First-principles data

## GaF₃(011̄2) at its fivefold site, top Ga atom (originally bonded to 5 F) carrying 1 SCH3 (the surface has 1 F fewer), A = 2.01 nm² per surface cell
r²SCAN+rVV10 results
Bader charge of the Ga atom: 2.08 e
total Bader charge of the ligands: -0.26 e
outward displacement of the Ga atom: 0.19 Å
length of the Ga atom's shortest bond to the surface: 1.89 Å
number of the Ga atom's remaining bonds to the surface: 5

## GaN (0001) slab carrying 0.75 Cl per top Ga, top Ga atom (originally bonded to 3 N and 2 Cl) carrying 2 NH2 (the surface has 2 Cl fewer), A = 1.05 nm² per surface cell
r²SCAN+rVV10 results
remark: a state may be metastable; the polar slab has an unscreened field
Bader charge of the Ga atom: 1.73 e
total Bader charge of the ligands: -1.00 e
outward displacement of the Ga atom: 0.19 Å
length of the Ga atom's shortest bond to the surface: 1.98 Å
number of the Ga atom's remaining bonds to the surface: 3

## cubic Al₄Sb₃As in #215, Ga_Al center, alloy with an ordered atomic arrangement
r²SCAN+rVV10 results
Bader charge of the Ga atom (defect charge 0): 0.49 e